Calculated properties

Crystal; Space group; Case; Theory; Remark; Result
Zr5Ir3; P6_3/mcm; r2SCAN-relaxed structure; PBEsol + Boltzmann transport with a constant relaxation time; "the same calculation in r2SCAN missed its lab check on Hall coefficients for a constant mean free path; so anisotropic that a polycrystal's value can lie far from the mean"; "ordinary Hall coefficient R_0 at 295 K in a weak field parallel to a (negative for electron-like carriers) 1.99 ×10⁻¹⁰ m³/C; low-field ordinary Hall coeff. (295 K, B ∥ c, n-type negative) -27.0 ×10⁻¹⁰ m³/C; directional mean of the ordinary Hall coefficient for ω_cτ ≪ 1 at 295 K (R_H < 0 for electrons) -7.67 ×10⁻¹⁰ m³/C"
InGaZnO4 in the amorphous phase; -; "Ga atom (neighbours O at 1.79, 1.85, 1.88 and 1.92 Å; nearest metal Ga at 3.09 Å; 2.33 Å from the defect) at interstitial H (charge +1; as a hydroxyl; nearest metals Zn at 2.2 Å, Ga at 2.3 Å, In at 2.4 Å, In at 2.6 Å and Zn at 2.7 Å)"; HSE06 ΔSCF on r2SCAN geometries; "not checked against measurements; a learned potential made the glass; without the cell's charged background, about 0.2 eV higher per unit of positive charge"; Ga 2p binding energy relative to the average for gallium in the defect-free film 0.66 eV
neutral Zr atom interacting with a neutral Nb atom in vacuum; -; lowest state found, head-on (180° c.m. scattering), c.m. energies; scalar-relativistic CCSD(T); not checked against measurements; "classical turning point at 1 eV 1.708 angstrom; classical turning point at 3 eV 1.656 angstrom; classical turning point at 10 eV 1.537 angstrom; classical turning point at 30 eV 1.368 angstrom; classical turning point at 100 eV 1.135 angstrom; classical turning point at 300 eV 0.907 angstrom"
centrosymmetric orthorhombic (Pbcn) HfO2 with Sn dopants on 6.25% of the metal sites; -; zero pressure, one Hf30Sn2O64 SQS; LDA; not checked against measurements; calculated band gap E_g (counting any defect levels) 4.35 eV
reaction MoO2Cl2(g) + 4 BH3(g) → Mo(s) + 2 BH2Cl(g) + 2 BH2OH(g) + H2(g); -; -; optB88-vdW//rev-vdW-DF2; this method missed its lab check, putting depositions too far uphill; "electronic reaction energy ΔE_r -3.97 eV; Gibbs free energy change at 200 °C for gaseous reactants and products each at 1 bar -3.71 eV; Gibbs free energy change at 300 °C for gaseous reactants and products each at 1 bar -3.71 eV; Gibbs free energy change at 400 °C for gaseous reactants and products each at 1 bar -3.70 eV"
La-substituted rutile TiO2 with interstitial hydrogen (8-f.u. supercell, 2 La_Ti, 2 H_i); -; space group P1, lowest-energy configuration sampled, fully relaxed at zero pressure, a ≤ b in the parent rutile frame; PBEsol; "not checked against measurements; the rutile cell is probably only metastable; the rutile cell is partly reconstructed; functionals disagree on whether it's polar; the cell is polar, so this may be a frozen ferroelectric's response; undoped rutile TiO2 comes out much too soft; includes local shifts around the defects"; ionic polarization calculated from formal charges 11.3 μC/cm2
CH3CHCHCH2(a) → CH2CHCHCH2(a) + H(a) on the Ir(111) facet; -; -; r2SCAN+rVV10//rev-vdW-DF2; not checked against measurements; reaction energy with each species adsorbed separately -0.29 eV
amorphous Al2O3 with 5.4 oxygen atoms per nm² of its clean surface exchanged for chlorine at 2 Cl per O; -; cell area 1.11 nm²; r2SCAN+rVV10; "a rebuilt layer, which a real surface needn't reach; one patch of a glass that a learned potential made"; "pre-modification mean Bader charge of surface Al that becomes bonded to 1 added Cl 2.57 e; Q_Bader (mean, after modification) of surface Al bonded to 1 added Cl 2.56 e; mean interatomic distance, prior to modification, along the Al–O back bonds that stay intact, for surface Al binding 1 added Cl 1.798 angstrom; mean bond distance from surface Al carrying 1 added Cl to its back-bonded O neighbours, intact bonds, after modification 1.818 angstrom"
ZrO2; P42/nmc; interstitial Mn; HSE06; "a lower state may be missing; less sure for a partly filled d or f shell; a charge may not be stable; the host's gap may be too narrow; this method missed its lab check"; "(0/-) CTL above the VBM 5.68 eV; (0/-) CTL below the CBM 0.06 eV"
In-Ga-Zn oxide (amorphous, 2:2:1 metal atomic ratio); -; O atom (bonded to 2 In and 1 Ga at 1.81 to 2.17 Å), quenched structure 3, no defects; r2SCAN; "such values missed their lab check; a learned potential made the glass"; "¹⁷O NMR quadrupolar coupling parameter C_Q 4.13 MHz; asymmetry parameter of the nuclear quadrupole interaction 0.73"
Al(CH3CH(CH2)CH3)2Cp adsorbed on Al-terminated θ-CuAl2(001); -; -; rev-vdW-DF2; this method missed its lab check; "formation energy relative to gas-phase Al(CH3CH(CH2)CH3)2Cp -1.26 eV; E_form (ref. Al(s), CH4(g), H2(g)) 9.63 eV"
MoP; P-6m2; H diffusing interstitially, direction of most rapid transport [001], excluding tunnelling effects; r2SCAN + harmonic transition-state theory; not checked against measurements; "log10 of the diffusion coefficient in m²/s at 100 °C -24.5; log10 of the diffusion coefficient in m²/s at 400 °C -16.2; log10 of the diffusion coefficient in m²/s at 800 °C -12.3; diffusion E_a (local Arrhenius slope, 400 °C) 1.40 eV; log10 of the diffusion pre-exponential factor D_0 (m²/s) at 400 °C -5.7"